| Compound | Space group | Case | Theory | Result |
|---|---|---|---|---|
| BeCN<sub>2</sub> | Pnma, orthorhombic | - | DFT (r2SCAN) | density 2.64 g/cm^3; formation energy ΔE<sub>cp</sub> relative to the most competing phases 49 meV/atom; cohesive energy 5.79 eV per atom |
| Sr<sub>2</sub>CoRh | R3m, rhombohedral | double counting: fixed, bands: pbesol, kelvin: 600 | PBEsol+DMFT at 600 K with a fixed double counting, paramagnetic | DMFT gap in the paramagnetic phase 0.0 eV; DMFT mass enhancement 2.51; DMFT electronic specific heat coefficient per formula unit 45.0 mJ/(mol K²); largest long-time local moment (z component, paramagnetic DMFT) 1.17 μB; largest equal-time local moment ⟨m_z²⟩^(1/2) from dynamical mean-field theory (DMFT) 1.69 μB |